[r²SCAN+rVV10//rev-vdW-DF2] splitting of CH3N(C)CH2* into co-products CH3NC* and CH2* on the (110) face of molybdenum (remark: the same calculation in rev-vdW-DF2 missed its lab check): activation barrier from the adsorbed reactant = 0.63 eV
[rev-vdW-DF2] reaction Ru(dmbd)(CO)3* → Ru(CO)3* + dmbd* on Ru(0001) precovered with 7.5 NH per nm², 1.59 nm² cell, dmbd: 2,3-dimethylbutadiene (remark: this method missed its lab check on clean surfaces' barriers; a lower path may have been missed; only an estimate, as no saddle converged): activation barrier from the adsorbed reactant = 1.28 eV, energy of the transition state relative to the gas-phase reactant = -1.68 eV